First-principles data

r2SCAN predicts that Ca16RhSi7O32 [Cm] has a volume per atom of 14 Å3/atom.
r2SCAN+rVV10 predicts that AuScS2 [R-3m] has a volume per atom of 22 Å3/atom.